Within HSE06, substitutional defect (OH2)_Se in an unsupported 2H-WSe2 monolayer (remark: the same atoms are lower as another defect; a lower bound, as the guest's own compounds aren't counted; not checked against measurements) is found to have an E_form (neutral), W-rich, O from O2(g) and H from H2(g) of -0.55 eV and an E_form (neutral), Se-rich, O from O2(g) and H from H2(g) of 0.42 eV.